DFT results

We ran PET-OMat-S (machine-learned potential) on WPd8(100) (I4/mmm, No. 139) (8.2 Å thick film) and found that its surface energy is 1.68 J/m2.

We ran MACE-MPA-0 (machine-learned potential) on Ag3TeSe4(010) (Pmn2_1, No. 31) (14.5 Å thick film) and found that its surface energy is 0.08 J/m2.

We ran DFT (PBEsol) on the (110) surface of BaCu4P2 (C2/m) (11.4 Å film) and found that its surface energy is 0.98 J/m2.

We ran r2SCAN meta-GGA on Fe3PtNi3(100) (I4mm, No. 107) (5.1 Å thick film) (remark: doubtful: the cells may differ in a second way, such as a distortion that only some of them made, so their differences needn't come from the stated change) and found that its surface energy is 2.23 J/m2.

We ran DFT (PBEsol) on the (11-20) surface of InAlAsSb (R3m) (6.5 Å film) and found that its surface energy is 0.56 J/m2.

We ran EAM (force field) on MgNi3(0001) (P6_3/mmc, No. 194) (4.1 Å thick film) and found that its surface energy is 1.06 J/m2.

We ran PBEsol+SOC on UCu2Ge2(100) (I4/mmm, No. 139) (6.0 Å thick film) and found that its surface energy is 1.79 J/m2.

When ordered Mg2.5Zn0.5Ag2(110) (P4/mmm, No. 123) (9.4 Å thick film) is calculated with DFT (PBEsol), the surface energy is 0.93 J/m2.

We ran r2SCAN+SOC on Ti2CAs(11-20) (R-3m, No. 166) (9.5 Å thick film) (remark: doubtful: it includes the strain energy of another functional's geometry) and found that its surface energy is 1.91 J/m2.

We ran r2SCAN meta-GGA on Hf3NbC2Si2(11-20) (P3m1, No. 156) (8.0 Å thick film) and found that its surface energy is 2.26 J/m2.

When the (100) surface of CdZn4S3Se2 (I-4m2) (5.9 Å film) is calculated with DFT (PBEsol), the surface energy is 0.47 J/m2.

When RhPtGe2(010) (Pmn2_1, No. 31) (16.6 Å thick film) is calculated with PET-OMat-S (machine-learned potential), the surface energy is 1.62 J/m2.